formula  symmetry  system  method  result
NbPt2V  P4/mmm, #123  -  PET-OMat-S (machine-learned potential)  lowest optical phonon at the zone centre (negative if imaginary) 78.35 cm⁻¹
Ca2O8Pb3  C2/m, #12  -  SevenNet-0 (machine-learned potential)  lowest optical phonon at the zone centre (negative if imaginary) 64.22 cm⁻¹
AuC2SiV4  P-6m2, #187  -  PET-MAD-S 1.6 (machine-learned potential)  lowest optical phonon at the zone centre (negative if imaginary) 79.26 cm⁻¹
AlIn2Ti3  P4/mmm, #123  -  PBEsol  lowest optical phonon at the zone centre (negative if imaginary) 81.32 cm⁻¹; resistivity from phonons at 300 K (in the basal plane) 17.88 μΩ cm; resistivity from phonons at 300 K (along c) 76.35 μΩ cm; electron-phonon coupling constant λ 0.449; electrons' mean free path at 300 K 5.251 nm
AlCuY4Zn2  R-3m, #166  -  PBEsol  lowest optical phonon at the zone centre (negative if imaginary) 79.58 cm⁻¹; resistivity from phonons at 300 K (in the basal plane) 83.05 μΩ cm; resistivity from phonons at 300 K (along c) 89.08 μΩ cm; electron-phonon coupling constant λ 0.657; electrons' mean free path at 300 K 2.127 nm
ReSTe  P-6m2, #187  -  rVV10  lowest optical phonon at the zone centre (negative if imaginary) 22.27 cm⁻¹
Cu2TaTi  Fm-3m, #225  -  PBEsol  lowest optical phonon at the zone centre (negative if imaginary) 128.7 cm⁻¹
Ge5Sn  Imm2, #44  +4.5% biaxial strain in the (010) plane  PBEsol  lowest optical phonon at the zone centre (negative if imaginary) 61.38 cm⁻¹